Task: estimate the transition-state theory on optB88-vdW//r2SCAN+rVV10 result for the reaction Hf(OtBu)4 → C16H35HfO4* + H* (by C-H scission; Hf(OtBu)4 = tetrakis(tert-butoxo)hafnium) at a full inhibitor layer of acetylacetone (enol) (bound by Hacac → C5H7O2* + ½ H2; 2.7 per nm²), less one molecule per cell, on bare (110) face of tungsten (1.48 nm² slab cell, gas phase at 10 Pa) (remark: not checked against measurements; with estimated vibrations).
Answer: log10 of the reverse rate constant in s⁻¹ at 250 °C 7.0 and log10 of the probability of reaction per gas-surface collision at 250 °C -4.1

Q: What does transition-state theory on optB88-vdW//r2SCAN+rVV10 give for the reaction MoOCl4 → MoOCl3* + Cl* on pristine TiN(100) (1.16 nm² slab cell, gas phase at 10 Pa) (remark: r2SCAN+rVV10 missed its lab check on sticking probabilities; other bonds change too)?
A: The log10 of the reverse rate constant in s⁻¹ at 250 °C is 3.9.

Task: estimate the transition-state theory on optB88-vdW//r2SCAN+rVV10 result for the reaction SiH3(NiPr2) → SiH2(NiPr2)* + H* (SiH3(NiPr2) = (diisopropylamino)silane) at a full inhibitor layer of (dimethylamino)trimethylsilane (bound by SiMe3(NMe2) → SiC5H14N* + ½ H2; 1.9 per nm²) on bare (0001) face of ruthenium (1.57 nm² slab cell, gas phase at 10 Pa) (remark: not checked against measurements; other bonds change too; the inhibitors move aside, over an unknown barrier; with estimated vibrations).
Answer: log10 of the reverse rate constant in s⁻¹ at 250 °C 11.2 and log10 of the probability of reaction per gas-surface collision at 250 °C 0.0